Simulation summary

Mg2ZnP2 [I-42d]
functional: r²SCAN
net moment: 0.00 μB per atom

GeSi7 [I213]
functional: the study of doping limits (r²SCAN+rVV10, against HSE06's band edges)
n-type doping limit below the conduction-band bottom: -1.14 eV
p-type doping limit above the valence-band top: -1.39 eV

calcium oxalate [Pmna]
functional: r²SCAN
depth of the self-trapped hole's level: 3.25 eV
hole self-trapping energy: 1.29 eV

Mg2CdS3 [P-3m1]
functional: HSE
calculated band gap: 2.73 eV

ZnIn3As3Se [R3m]
functional: HSE06 with spin-orbit coupling
excess of the least direct gap over the band gap by HSE06 with spin-orbit coupling: 0.00 eV
narrowing of HSE06's band gap by spin-orbit coupling: 0.11 eV

SrLaPt6P2 [P2/m]
functional: r²SCAN
net moment: 0.00 μB per atom

Ti2V3Tc4 [P-3m1]
functional: r²SCAN
net moment: 0.00 μB per atom

Zn5Sn3P6Te2 [I-43m]
functional: r²SCAN
energy of formation: -0.34 eV per atom